First-principles data

compound	space group	method	result	experiment
CaTi2SnO6	Pmn21	GGA-PBEsol	D_calc 4.97 g/cc; formation energy with respect to competing phases 65 meV per atom	-
Hf6ZrTi	P-6m2	r²SCAN	D_calc 11.46 g/cc; formation energy with respect to competing phases 38 meV per atom; energy of cohesion 6.04 eV per atom; DOS at E_F 0.66 per eV per atom	-
β-silver orthomolybdate	-	r²SCAN	D_calc 6.20 g/cc; formation energy with respect to competing phases -24 meV per atom; energy of cohesion 4.55 eV per atom	density = 6.18 g/cm³ (cubic, 298 K)
NaPd2S3	P-3m1	r²SCAN	D_calc 4.50 g/cc; formation energy with respect to competing phases 25 meV per atom; energy of cohesion 3.66 eV per atom	-
Cu2SnSeS2	Cmc21	r²SCAN	D_calc 5.12 g/cc; formation energy with respect to competing phases 31 meV per atom; energy of cohesion 3.62 eV per atom	-
TmCo2Si2	I4/mmm	r²SCAN	D_calc 8.11 g/cc; formation energy with respect to competing phases -93 meV per atom; DOS at E_F 0.40 per eV per atom	-
ZrGeTe4	Cmc21	rev-vdW-DF2	D_calc 6.31 g/cc; formation energy with respect to competing phases -5 meV per atom	-
Sr3FeN3	P63/m	r²SCAN	D_calc 4.52 g/cc; formation energy with respect to competing phases -37 meV per atom; energy of cohesion 4.29 eV per atom; DOS at E_F 0.03 per eV per atom	-
Ti2Sn	P63/mmc	r²SCAN	D_calc 6.52 g/cc; formation energy with respect to competing phases 13 meV per atom; energy of cohesion 4.58 eV per atom; DOS at E_F 0.26 per eV per atom	-
AgInTeSe	I212121	r²SCAN	D_calc 5.75 g/cc; formation energy with respect to competing phases 12 meV per atom; energy of cohesion 2.96 eV per atom	-
arsenious oxide (As2O3)	P21	r2SCAN+D4	D_calc 4.08 g/cc; formation energy with respect to competing phases 6 meV per atom	As2O3 (phase not stated): density = 3.865 g/cm³ (289 K, specific gravity 60/60 F)
Ba2AuZn3	Cm	r²SCAN	D_calc 7.13 g/cc; formation energy with respect to competing phases 63 meV per atom; energy of cohesion 2.34 eV per atom; DOS at E_F 0.76 per eV per atom	-
TlLuTe2	R-3m	r²SCAN	D_calc 7.79 g/cc; formation energy with respect to competing phases -54 meV per atom; energy of cohesion 3.91 eV per atom	density = 7.73 g/cm³ (α-NaFeO2 type, X-ray density)
Sc5As2Te	Pnma	r2SCAN+rVV10	D_calc 5.02 g/cc; formation energy with respect to competing phases 89 meV per atom; energy of cohesion 4.83 eV per atom; DOS at E_F 0.68 per eV per atom	-
B2 VTc	-	r²SCAN	D_calc 9.10 g/cc; formation energy with respect to competing phases -96 meV per atom; energy of cohesion 5.92 eV per atom; DOS at E_F 0.32 per eV per atom	-
MoCrP2	Pmn21	r²SCAN	D_calc 6.20 g/cc; formation energy with respect to competing phases 82 meV per atom; energy of cohesion 4.53 eV per atom; DOS at E_F 0.51 per eV per atom	-
NiSO4	Cmcm	r2SCAN+U+rVV10	D_calc 4.07 g/cc; formation energy with respect to competing phases -118 meV per atom	density = 4.01 g/cm³ (orthorhombic, 298 K)
CaAuO2	C2/m	r²SCAN	D_calc 7.96 g/cc; formation energy with respect to competing phases 82 meV per atom; energy of cohesion 4.49 eV per atom	-
Bi2Sn2Te5	P-3m1	rev-vdW-DF2	D_calc 7.10 g/cc; formation energy with respect to competing phases 3 meV per atom	-
Y4ZnN3	P63/mmc	r²SCAN	D_calc 5.60 g/cc; formation energy with respect to competing phases 97 meV per atom; energy of cohesion 5.51 eV per atom; DOS at E_F 0.28 per eV per atom	-
NaSr5Tl6	Immm	r²SCAN	D_calc 7.20 g/cc; formation energy with respect to competing phases 12 meV per atom; energy of cohesion 2.33 eV per atom; DOS at E_F 0.50 per eV per atom	-
Hf2MoIn	P4/mmm	r2SCAN+rVV10	D_calc 11.95 g/cc; formation energy with respect to competing phases -64 meV per atom; energy of cohesion 5.79 eV per atom; DOS at E_F 0.50 per eV per atom	-
Cu3ZnN	Pm-3m	r²SCAN	D_calc 7.61 g/cc; formation energy with respect to competing phases 339 meV per atom; energy of cohesion 3.31 eV per atom; DOS at E_F 0.43 per eV per atom	-
Cd3BeS4	I-42m	r2SCAN+rVV10	D_calc 4.52 g/cc; formation energy with respect to competing phases 26 meV per atom; energy of cohesion 3.38 eV per atom	-